Simulation summary

| compound | space group | system | theory | remark | result | measured |
|---|---|---|---|---|---|---|
| C12H12S4 | P21/c | - | r2SCAN+D3(BJ) | - | wavenumber of the lowest-lying optical phonon at the Brillouin zone centre (negative if imaginary) 18.65 cm⁻¹ | - |
| MnAgK$_2$Br$_6$ | C2/m, monoclinic | FM | DFT (PBEsol) | - | volume per atom 28.2 Å³/atom | - |
| Ta6PdPt | Pm-3 | -0.8% uniaxial strain along [111] | DFT (PBEsol) | - | near-Fermi-level density of states (DOS, window half-width ≈ 0.2 eV) 1.043 states/eV per atom; energy relative to the unstrained structure 0.714 meV/atom; uniaxial stress (tension positive) -1.657 GPa | - |
| SnNaF$_2$I | P2$_1$/m, monoclinic | - | PET-MAD-S 1.6 (machine-learned potential) | without LO-TO splitting | ω$_{max}$(Γ) 392 cm⁻¹ | - |
| Ga$_6$C$_3$N$_2$ | R$\bar{3}$m, rhombohedral | - | hybrid DFT (HSE06) | doubtful | calculated smallest direct gap 0.460 eV | - |
| Al$_6$N$_4$PAs | P3m1, trigonal | - | DFT (r2SCAN) | - | formation energy from the elements -0.99 eV per atom | - |
| C$_{12}$H$_{12}$N$_2$Te$_2$ | P$\bar{1}$, triclinic | under an applied pressure of 6 GPa | rVV10 | doubtful: the cell isn't fully relaxed | wavenumber of the lowest-lying optical phonon at the Brillouin zone centre (negative if imaginary) 54.44 cm⁻¹ | - |
| Hf$_3$SiO | Cmcm, orthorhombic | - | DFT (PBEsol) | - | volume per atom 15.4 Å³/atom | - |
| GaAsO$_3$ | R3m, rhombohedral | - | DFT (PBEsol) | without LO-TO splitting | ω$_{max}$(Γ) 747 cm⁻¹ | - |
| Ni$_4$MnGe$_6$ | I$\bar{4}$2m, tetragonal | - | GAM | doubtful: it relaxed to a cell whose proportions differ from the given one's by over 8% | magnetic moment per atom 0.40 μB/atom | - |
| K4TiVF10 | C2/m | - | MACE-MPA-0 (machine-learned potential) | - | modulus of rigidity (Hill average) 17.12 GPa; VRH Young's modulus 43.86 GPa; ν (Hill average) 0.281; longitudinal sound speed in the polycrystalline material 4.676 km/s; polycrystalline transverse sound velocity 2.582 km/s; θ$_D$ from the mean sound velocity 326.9 K | - |
| SnGeSb$_4$Se$_8$ | - | sheet | MACE-MPA-0 (machine-learned potential) | - | formation energy from the elements -0.27 eV per atom | - |
| MoCaBa$_2$O$_6$ | C2/m, monoclinic | - | hybrid DFT (HSE06) | doubtful: two programs disagree under PBEsol | directionally averaged hole effective mass (harmonic mean) 3.794 m_0 | - |
| ordered SnSe$_{0.6}$Te$_{0.4}$ | C2/m, monoclinic | under an applied pressure of 1.5 GPa | DFT (PBEsol) | - | volume per atom 27.4 Å³/atom | - |
| AuCuNi$_2$S$_8$ | C2/m, monoclinic | - | rev-vdW-DF2 | - | formation energy from the elements -0.28 eV per atom | - |
| CS$_2$ | Pa$\bar{3}$, cubic | - | r2SCAN+D3(BJ) | - | unit-cell edge length a 6.805 Å; mass density 1.605 g/cm³; average distance from each atom to its closest neighbor 1.547 Å; shortest distance between carbon and a neighbouring atom 1.547 Å | CS2 (Cmce): density = 1.554 g/cm³ |